SevenNet-0+D3(BJ) (machine-learned potential) predicts that BaRhSbO6 (space group P312) has a lowest Γ-point phonon frequency excluding acoustic modes (imaginary reported as negative) of 89.39 cm-1.

HSE06 gives TaRh3 (space group P63/mmc) a N(E) within ~0.2 eV of EF of 0.517 states/eV per atom.

PBEsol on HSE06 bands + SOC predicts that MgAg2SnS4 (space group P-42m) has an orientation-averaged electron mobility at 300 K of 337.1 cm²/(V s), an electron mobility perpendicular to the c axis at 300 K of 335.9 cm²/(V s), a mobility of electrons parallel to the c axis at T = 300 K of 339.3 cm²/(V s), an isotropically averaged hole mobility (T = 300 K) of 24.15 cm²/(V s), a 300 K ab-plane hole mobility μh of 22.25 cm²/(V s) and a hole drift mobility μp (∥ c, T = 300 K) of 27.96 cm²/(V s).

MACE-MPA-0 (machine-learned potential) gives TiAgF6 (space group P-1) (+1.5% biaxial strain parallel to (001), zero out-of-plane strain) a lowest Γ-point phonon frequency excluding acoustic modes (imaginary reported as negative) of 37.51 cm-1.